{"compound": "terbium iridium silicide TbIr2Si2", "space_group": "P4/nmm, tetragonal", "system": "(100)-oriented surface, 6.1 Å film", "method": "DFT (PBEsol)", "surface energy per unit area [J/m2]": 1.94}
{"compound": "TlSbO3", "space_group": "R-3, rhombohedral", "system": "F_O center, 1 in 18", "method": "DFT (r2SCAN)", "lattice parameter a [Å]": 5.433, "length of lattice vector c [Å]": 21.79, "change in average atomic volume [%]": 0.630}
{"compound": "V-Rh compound VRh3", "space_group": "Pm-3m, cubic", "system": "(311)-oriented surface, 4.5 Å film", "method": "hybrid DFT (HSE06)", "calculated band gap [eV]": 0.00}
{"compound": "KHgC2N2I", "space_group": "Cmcm, orthorhombic", "system": "I_Hg (q = 0) center, 28-atom cell", "method": "DFT (r2SCAN)", "average displacement of first-nearest-neighbor atoms away from the defect site [Å]": 0.221, "greatest distance moved by any host atom [Å]": 0.283}